Relaxed structures from a DFT study of SiH3Cl adsorbed on Si-terminated tetragonal WSi2(112) precovered with 12.9 O per nm²

They can include metastable forms and reference structures, such as a clean host or a free molecule. Learned potentials proposed many of the starting structures, and made any amorphous part.

A slab (ClH3O16Si61W24), relaxed in rev-vdW-DF2 with the first 48 atoms held:
105
Lattice="12.8777 0 0 -3.2607 9.6582 0 0 0 27.5" pbc="T T F"
Si 3.079 3.092 6
Si 9.518 3.092 6
Si -0.154 6.311 6
Si 6.285 6.311 6
Si 3.051 9.531 6
Si 9.49 9.531 6
Si 5.51 2.3 6.67
Si 11.949 2.3 6.67
Si 2.276 5.519 6.67
Si 8.715 5.519 6.67
Si -0.957 8.739 6.67
Si 5.482 8.739 6.67
W 1.479 1.485 7.322
W 7.918 1.485 7.322
W 4.685 4.705 7.322
W 11.124 4.705 7.322
W 1.451 7.924 7.322
W 7.89 7.924 7.322
Si 3.887 0.671 7.973
Si 10.326 0.671 7.973
Si 0.654 3.89 7.973
Si 7.093 3.89 7.973
Si 3.86 7.109 7.973
Si 10.299 7.109 7.973
Si 3.085 3.098 8.643
Si 9.524 3.098 8.643
Si -0.148 6.317 8.643
Si 6.29 6.317 8.643
Si 3.057 9.537 8.643
Si 9.496 9.537 8.643
W 5.493 2.283 9.294
W 11.932 2.283 9.294
W 2.26 5.503 9.294
W 8.699 5.503 9.294
W -0.973 8.722 9.294
W 5.465 8.722 9.294
Si 1.462 1.468 9.946
Si 7.901 1.468 9.946
Si 4.668 4.688 9.946
Si 11.107 4.688 9.946
Si 1.435 7.907 9.946
Si 7.874 7.907 9.946
Si 3.893 0.676 10.616
Si 10.332 0.676 10.616
Si 0.66 3.896 10.616
Si 7.099 3.896 10.616
Si 3.866 7.115 10.616
Si 10.304 7.115 10.616
W 3.101 3.121 11.25
W 9.523 3.08 11.186
W -0.159 6.327 11.188
W 6.279 6.325 11.226
W 3.069 9.522 11.186
W 9.495 9.536 11.214
Si 5.528 2.304 12.017
Si 2.142 5.479 12.031
Si 8.703 5.562 12.021
Si 11.851 2.214 12.068
Si 5.381 8.659 12.093
Si -0.976 8.826 12.06
Si 8.058 1.482 12.543
Si 4.894 4.652 12.5
Si 11.178 4.752 12.532
Si 8.032 7.948 12.592
Si 1.571 7.956 12.552
Si 1.647 1.594 12.667
W 7.242 3.851 13.142
W 10.41 7.118 13.131
W 10.313 0.549 13.248
W 4.04 0.682 13.181
W 0.514 3.87 13.187
W 3.787 6.964 13.281
O 6.007 0.633 14.454
O 9.152 3.858 14.479
O -0.521 7.087 14.555
Si -0.711 2.259 14.701
O 3.176 5.841 14.745
Si 5.618 8.6 14.698
O 12.335 0.55 14.801
Si 6.929 5.656 14.757
Si -2.75 8.89 14.832
Si 9.682 5.455 14.917
O 5.897 6.928 14.945
Si 6.663 2.182 14.984
Si 9.496 2.238 14.99
Si 0.066 8.669 14.958
Si 2.918 8.695 14.989
Si 3.898 2.318 15.109
Si 2.019 4.644 15.057
Si -0.377 5.448 15.07
O 8.253 5.933 15.728
O -1.372 9.214 15.716
O 10.934 2.483 15.83
O 2.919 3.433 15.778
O 1.489 8.431 15.847
O 4.37 8.816 15.822
O 8.071 1.976 15.862
O 5.324 2.548 15.926
O 11.024 5.291 15.882
O 0.916 5.339 16.127
H 9.215 8.25 16.341
H 7.035 8.129 17.4
Si 8.491 8.19 17.684
H 9.033 7.026 18.42
Cl 12.203 0.289 18.634

A slab (ClH3O16Si61W24), relaxed in rev-vdW-DF2 with the first 48 atoms held:
105
Lattice="12.8777 0 0 -3.2607 9.6582 0 0 0 27.5" pbc="T T F"
Si 3.079 3.092 6
Si 9.518 3.092 6
Si -0.154 6.311 6
Si 6.285 6.311 6
Si 3.051 9.531 6
Si 9.49 9.531 6
Si 5.51 2.3 6.67
Si 11.949 2.3 6.67
Si 2.276 5.519 6.67
Si 8.715 5.519 6.67
Si -0.957 8.739 6.67
Si 5.482 8.739 6.67
W 1.479 1.485 7.322
W 7.918 1.485 7.322
W 4.685 4.705 7.322
W 11.124 4.705 7.322
W 1.451 7.924 7.322
W 7.89 7.924 7.322
Si 3.887 0.671 7.973
Si 10.326 0.671 7.973
Si 0.654 3.89 7.973
Si 7.093 3.89 7.973
Si 3.86 7.109 7.973
Si 10.299 7.109 7.973
Si 3.085 3.098 8.643
Si 9.524 3.098 8.643
Si -0.148 6.317 8.643
Si 6.29 6.317 8.643
Si 3.057 9.537 8.643
Si 9.496 9.537 8.643
W 5.493 2.283 9.294
W 11.932 2.283 9.294
W 2.26 5.503 9.294
W 8.699 5.503 9.294
W -0.973 8.722 9.294
W 5.465 8.722 9.294
Si 1.462 1.468 9.946
Si 7.901 1.468 9.946
Si 4.668 4.688 9.946
Si 11.107 4.688 9.946
Si 1.435 7.907 9.946
Si 7.874 7.907 9.946
Si 3.893 0.676 10.616
Si 10.332 0.676 10.616
Si 0.66 3.896 10.616
Si 7.099 3.896 10.616
Si 3.866 7.115 10.616
Si 10.304 7.115 10.616
W 9.523 3.08 11.186
W -0.159 6.325 11.189
W 6.279 6.325 11.226
W 3.066 9.526 11.184
W 9.496 9.536 11.221
W 3.101 3.118 11.251
Si 5.527 2.306 12.013
Si 2.145 5.479 12.047
Si 8.703 5.559 12.018
Si 11.851 2.213 12.068
Si 5.372 8.661 12.119
Si -0.964 8.816 12.051
Si 8.057 1.484 12.542
Si 4.893 4.65 12.502
Si 11.179 4.749 12.533
Si 1.575 7.953 12.546
Si 8.024 7.949 12.586
Si 1.643 1.59 12.663
W 7.239 3.851 13.14
W 10.41 7.118 13.127
W 10.31 0.551 13.25
W 4.042 0.681 13.178
W 0.514 3.87 13.19
W 3.791 6.958 13.267
O 6.013 0.634 14.447
O 9.143 3.87 14.484
O -0.521 7.088 14.561
Si -0.726 2.262 14.7
Si 6.92 5.67 14.739
Si -2.703 8.956 14.712
O 12.308 0.537 14.834
O 3.186 5.85 14.763
Si 5.72 8.642 14.84
Si 9.673 5.473 14.927
O 5.864 6.937 14.898
Si 6.66 2.182 14.98
Si 9.489 2.252 14.985
Si 0.074 8.666 14.953
Si 2.921 8.689 14.959
Si 3.898 2.321 15.102
Si 2.026 4.658 15.056
Si -0.379 5.446 15.074
O 8.239 5.963 15.699
O -1.384 9.234 15.686
O 10.924 2.491 15.832
O 2.919 3.434 15.774
O 1.498 8.43 15.84
O 4.356 8.808 15.829
O 8.067 1.974 15.863
O 5.322 2.541 15.927
O 11.021 5.291 15.88
O 0.915 5.339 16.129
Cl 7.072 8.88 17.176
H 5.042 6.908 17.909
Si 5.579 8.158 18.495
H 4.568 9.227 18.661
H 6.324 7.899 19.753

A slab (ClH3O16Si61W24), relaxed in rev-vdW-DF2 with the first 48 atoms held:
105
Lattice="12.8777 0 0 -3.2607 9.6582 0 0 0 27.5" pbc="T T F"
Si 3.079 3.092 6
Si 9.518 3.092 6
Si -0.154 6.311 6
Si 6.285 6.311 6
Si 3.051 9.531 6
Si 9.49 9.531 6
Si 5.51 2.3 6.67
Si 11.949 2.3 6.67
Si 2.276 5.519 6.67
Si 8.715 5.519 6.67
Si -0.957 8.739 6.67
Si 5.482 8.739 6.67
W 1.479 1.485 7.322
W 7.918 1.485 7.322
W 4.685 4.705 7.322
W 11.124 4.705 7.322
W 1.451 7.924 7.322
W 7.89 7.924 7.322
Si 3.887 0.671 7.973
Si 10.326 0.671 7.973
Si 0.654 3.89 7.973
Si 7.093 3.89 7.973
Si 3.86 7.109 7.973
Si 10.299 7.109 7.973
Si 3.085 3.098 8.643
Si 9.524 3.098 8.643
Si -0.148 6.317 8.643
Si 6.29 6.317 8.643
Si 3.057 9.537 8.643
Si 9.496 9.537 8.643
W 5.493 2.283 9.294
W 11.932 2.283 9.294
W 2.26 5.503 9.294
W 8.699 5.503 9.294
W -0.973 8.722 9.294
W 5.465 8.722 9.294
Si 1.462 1.468 9.946
Si 7.901 1.468 9.946
Si 4.668 4.688 9.946
Si 11.107 4.688 9.946
Si 1.435 7.907 9.946
Si 7.874 7.907 9.946
Si 3.893 0.676 10.616
Si 10.332 0.676 10.616
Si 0.66 3.896 10.616
Si 7.099 3.896 10.616
Si 3.866 7.115 10.616
Si 10.304 7.115 10.616
W 9.522 3.08 11.186
W -0.159 6.327 11.188
W 6.279 6.325 11.226
W 3.068 9.523 11.186
W 9.495 9.536 11.215
W 3.102 3.121 11.25
Si 5.529 2.304 12.015
Si 2.144 5.48 12.032
Si 8.702 5.561 12.022
Si 11.851 2.213 12.066
Si 5.378 8.658 12.104
Si -0.976 8.825 12.059
Si 8.058 1.482 12.544
Si 4.895 4.651 12.5
Si 11.177 4.751 12.531
Si 1.571 7.955 12.55
Si 8.03 7.948 12.59
Si 1.647 1.594 12.666
W 7.242 3.851 13.144
W 10.411 7.117 13.131
W 4.04 0.682 13.179
W 0.514 3.871 13.186
W 10.314 0.548 13.25
W 3.787 6.961 13.278
O 6.005 0.634 14.45
O 9.155 3.855 14.48
O -0.521 7.086 14.555
Si -0.721 2.26 14.688
O 3.18 5.84 14.747
Si 5.639 8.606 14.732
O 12.335 0.548 14.807
Si 6.932 5.657 14.765
Si -2.741 8.895 14.814
Si 9.682 5.454 14.921
O 5.897 6.931 14.942
Si 6.662 2.181 14.984
Si 9.496 2.236 14.993
Si 0.068 8.668 14.952
Si 2.913 8.694 14.978
Si 3.899 2.319 15.105
Si 2.021 4.645 15.055
Si -0.375 5.446 15.069
O 8.258 5.934 15.723
O -1.369 9.215 15.716
O 10.936 2.478 15.835
O 2.918 3.43 15.778
O 1.488 8.431 15.845
O 4.357 8.812 15.817
O 8.069 1.972 15.864
O 5.323 2.545 15.927
O 11.028 5.289 15.882
O 0.917 5.338 16.126
H 9.229 8.241 16.4
Si 8.866 8.747 17.791
Cl 6.817 8.915 17.782
H -0.13 0.419 17.993
H 9.306 7.713 18.758

A slab (ClH3O16Si61W24), relaxed in rev-vdW-DF2 with the first 48 atoms held:
105
Lattice="12.8777 0 0 -3.2607 9.6582 0 0 0 27.5" pbc="T T F"
Si 3.079 3.092 6
Si 9.518 3.092 6
Si -0.154 6.311 6
Si 6.285 6.311 6
Si 3.051 9.531 6
Si 9.49 9.531 6
Si 5.51 2.3 6.67
Si 11.949 2.3 6.67
Si 2.276 5.519 6.67
Si 8.715 5.519 6.67
Si -0.957 8.739 6.67
Si 5.482 8.739 6.67
W 1.479 1.485 7.322
W 7.918 1.485 7.322
W 4.685 4.705 7.322
W 11.124 4.705 7.322
W 1.451 7.924 7.322
W 7.89 7.924 7.322
Si 3.887 0.671 7.973
Si 10.326 0.671 7.973
Si 0.654 3.89 7.973
Si 7.093 3.89 7.973
Si 3.86 7.109 7.973
Si 10.299 7.109 7.973
Si 3.085 3.098 8.643
Si 9.524 3.098 8.643
Si -0.148 6.317 8.643
Si 6.29 6.317 8.643
Si 3.057 9.537 8.643
Si 9.496 9.537 8.643
W 5.493 2.283 9.294
W 11.932 2.283 9.294
W 2.26 5.503 9.294
W 8.699 5.503 9.294
W -0.973 8.722 9.294
W 5.465 8.722 9.294
Si 1.462 1.468 9.946
Si 7.901 1.468 9.946
Si 4.668 4.688 9.946
Si 11.107 4.688 9.946
Si 1.435 7.907 9.946
Si 7.874 7.907 9.946
Si 3.893 0.676 10.616
Si 10.332 0.676 10.616
Si 0.66 3.896 10.616
Si 7.099 3.896 10.616
Si 3.866 7.115 10.616
Si 10.304 7.115 10.616
W 9.522 3.08 11.186
W -0.159 6.327 11.188
W 6.279 6.325 11.226
W 3.068 9.523 11.186
W 9.495 9.536 11.216
W 3.102 3.121 11.25
Si 5.529 2.304 12.015
Si 2.143 5.479 12.032
Si 8.702 5.561 12.022
Si 11.85 2.213 12.066
Si 5.378 8.658 12.103
Si -0.976 8.825 12.059
Si 8.058 1.482 12.543
Si 4.895 4.651 12.5
Si 11.178 4.751 12.531
Si 1.571 7.955 12.55
Si 8.03 7.948 12.59
Si 1.647 1.594 12.666
W 7.242 3.851 13.144
W 10.411 7.117 13.131
W 4.04 0.682 13.179
W 0.515 3.871 13.186
W 10.313 0.548 13.25
W 3.786 6.961 13.278
O 6.005 0.634 14.45
O 9.155 3.855 14.48
O -0.521 7.086 14.555
Si -0.72 2.259 14.688
O 3.18 5.84 14.747
Si 5.638 8.605 14.731
O 12.337 0.549 14.809
Si 6.932 5.657 14.765
Si -2.741 8.895 14.816
Si 9.682 5.455 14.921
O 5.897 6.93 14.942
Si 6.662 2.181 14.983
Si 9.496 2.236 14.993
Si 0.069 8.667 14.952
Si 2.913 8.694 14.978
Si 3.899 2.319 15.105
Si 2.021 4.644 15.055
Si -0.375 5.446 15.068
O 8.258 5.934 15.723
O -1.368 9.214 15.716
O 10.936 2.478 15.835
O 2.918 3.43 15.778
O 1.488 8.431 15.844
O 4.358 8.812 15.817
O 8.07 1.972 15.863
O 5.323 2.545 15.927
O 11.027 5.289 15.882
O 0.917 5.338 16.126
H 9.232 8.239 16.397
Si 8.864 8.724 17.795
Cl 6.817 8.919 17.775
H -0.116 0.384 18.026
H 9.283 7.666 18.745

A slab (ClH3O16Si61W24), relaxed in rev-vdW-DF2 with the first 48 atoms held:
105
Lattice="12.8777 0 0 -3.2607 9.6582 0 0 0 27.5" pbc="T T F"
Si 3.079 3.092 6
Si 9.518 3.092 6
Si -0.154 6.311 6
Si 6.285 6.311 6
Si 3.051 9.531 6
Si 9.49 9.531 6
Si 5.51 2.3 6.67
Si 11.949 2.3 6.67
Si 2.276 5.519 6.67
Si 8.715 5.519 6.67
Si -0.957 8.739 6.67
Si 5.482 8.739 6.67
W 1.479 1.485 7.322
W 7.918 1.485 7.322
W 4.685 4.705 7.322
W 11.124 4.705 7.322
W 1.451 7.924 7.322
W 7.89 7.924 7.322
Si 3.887 0.671 7.973
Si 10.326 0.671 7.973
Si 0.654 3.89 7.973
Si 7.093 3.89 7.973
Si 3.86 7.109 7.973
Si 10.299 7.109 7.973
Si 3.085 3.098 8.643
Si 9.524 3.098 8.643
Si -0.148 6.317 8.643
Si 6.29 6.317 8.643
Si 3.057 9.537 8.643
Si 9.496 9.537 8.643
W 5.493 2.283 9.294
W 11.932 2.283 9.294
W 2.26 5.503 9.294
W 8.699 5.503 9.294
W -0.973 8.722 9.294
W 5.465 8.722 9.294
Si 1.462 1.468 9.946
Si 7.901 1.468 9.946
Si 4.668 4.688 9.946
Si 11.107 4.688 9.946
Si 1.435 7.907 9.946
Si 7.874 7.907 9.946
Si 3.893 0.676 10.616
Si 10.332 0.676 10.616
Si 0.66 3.896 10.616
Si 7.099 3.896 10.616
Si 3.866 7.115 10.616
Si 10.304 7.115 10.616
W 9.522 3.08 11.186
W -0.159 6.327 11.188
W 6.279 6.325 11.226
W 3.068 9.522 11.186
W 9.495 9.536 11.215
W 3.101 3.121 11.25
Si 5.528 2.303 12.017
Si 2.142 5.479 12.029
Si 8.703 5.561 12.023
Si 11.852 2.214 12.065
Si 5.38 8.658 12.092
Si -0.977 8.825 12.061
Si 8.057 1.482 12.543
Si 4.896 4.651 12.499
Si 11.177 4.752 12.533
Si 8.032 7.949 12.591
Si 1.57 7.956 12.551
Si 1.648 1.594 12.668
W 7.242 3.85 13.143
W 10.41 7.117 13.133
W 10.313 0.549 13.246
W 4.041 0.681 13.181
W 0.515 3.87 13.185
W 3.785 6.963 13.281
O 6.007 0.633 14.453
O 9.158 3.856 14.477
O -0.519 7.086 14.556
Si -0.723 2.256 14.686
O 3.181 5.836 14.742
Si 5.62 8.598 14.696
O 12.332 0.545 14.817
Si 6.936 5.655 14.766
Si -2.749 8.883 14.839
Si 9.686 5.455 14.925
Si 6.663 2.182 14.985
Si 9.494 2.238 14.987
O 5.911 6.934 14.955
Si 0.068 8.667 14.958
Si 2.919 8.695 14.988
Si 3.9 2.316 15.108
Si 2.022 4.641 15.055
Si -0.372 5.446 15.07
O 8.261 5.931 15.722
O -1.37 9.213 15.719
O 10.932 2.47 15.835
O 2.919 3.429 15.779
O 1.491 8.431 15.848
O 4.371 8.816 15.819
O 8.071 1.973 15.862
O 5.324 2.545 15.927
O 11.033 5.282 15.881
O 0.922 5.338 16.125
H 9.219 8.268 16.415
H 7.038 9.076 17.087
Si 8.423 8.861 17.583
H 12.362 0.448 18.013
Cl 8.453 7.444 19.052

A slab (ClH3O16Si61W24), relaxed in rev-vdW-DF2 with the first 48 atoms held:
105
Lattice="12.8777 0 0 -3.2607 9.6582 0 0 0 27.5" pbc="T T F"
Si 3.079 3.092 6
Si 9.518 3.092 6
Si -0.154 6.311 6
Si 6.285 6.311 6
Si 3.051 9.531 6
Si 9.49 9.531 6
Si 5.51 2.3 6.67
Si 11.949 2.3 6.67
Si 2.276 5.519 6.67
Si 8.715 5.519 6.67
Si -0.957 8.739 6.67
Si 5.482 8.739 6.67
W 1.479 1.485 7.322
W 7.918 1.485 7.322
W 4.685 4.705 7.322
W 11.124 4.705 7.322
W 1.451 7.924 7.322
W 7.89 7.924 7.322
Si 3.887 0.671 7.973
Si 10.326 0.671 7.973
Si 0.654 3.89 7.973
Si 7.093 3.89 7.973
Si 3.86 7.109 7.973
Si 10.299 7.109 7.973
Si 3.085 3.098 8.643
Si 9.524 3.098 8.643
Si -0.148 6.317 8.643
Si 6.29 6.317 8.643
Si 3.057 9.537 8.643
Si 9.496 9.537 8.643
W 5.493 2.283 9.294
W 11.932 2.283 9.294
W 2.26 5.503 9.294
W 8.699 5.503 9.294
W -0.973 8.722 9.294
W 5.465 8.722 9.294
Si 1.462 1.468 9.946
Si 7.901 1.468 9.946
Si 4.668 4.688 9.946
Si 11.107 4.688 9.946
Si 1.435 7.907 9.946
Si 7.874 7.907 9.946
Si 3.893 0.676 10.616
Si 10.332 0.676 10.616
Si 0.66 3.896 10.616
Si 7.099 3.896 10.616
Si 3.866 7.115 10.616
Si 10.304 7.115 10.616
W 9.523 3.079 11.186
W -0.158 6.325 11.188
W 6.278 6.326 11.224
W 3.067 9.524 11.187
W 9.497 9.536 11.219
W 3.101 3.12 11.252
Si 5.524 2.304 12.023
Si 2.142 5.479 12.034
Si 8.702 5.561 12.016
Si 11.853 2.212 12.068
Si 5.379 8.661 12.092
Si -0.965 8.818 12.052
Si 8.056 1.484 12.544
Si 4.896 4.652 12.501
Si 11.18 4.745 12.533
Si 8.024 7.948 12.583
Si 1.571 7.96 12.553
Si 1.647 1.591 12.669
W 7.244 3.855 13.138
W 10.409 7.113 13.121
W 10.313 0.551 13.249
W 4.036 0.682 13.191
W 0.516 3.867 13.189
W 3.787 6.967 13.279
O 5.994 0.642 14.466
O 9.153 3.865 14.476
O -0.521 7.084 14.554
Si -0.732 2.256 14.699
O 3.18 5.844 14.742
Si 5.616 8.601 14.702
Si -2.729 8.944 14.7
O 12.29 0.529 14.823
Si 6.934 5.663 14.762
Si 9.683 5.465 14.927
O 5.893 6.933 14.943
Si 6.664 2.194 14.976
Si 9.492 2.247 14.991
Si 0.057 8.665 14.955
Si 2.912 8.698 14.98
Si 2.025 4.647 15.058
Si -0.374 5.446 15.071
Si 3.886 2.283 15.196
O 8.259 5.954 15.71
O -1.413 9.218 15.668
O 10.926 2.488 15.838
O 2.916 3.445 15.793
O 1.484 8.427 15.848
O 4.362 8.818 15.819
O 8.068 1.981 15.86
O 5.345 2.585 15.924
O 11.03 5.286 15.878
O 0.921 5.347 16.124
H 6.199 0.578 17.889
Cl 3.334 1.123 17.998
Si 5.066 0.256 18.791
H 1.572 8.453 18.898
H 5.257 0.874 20.129
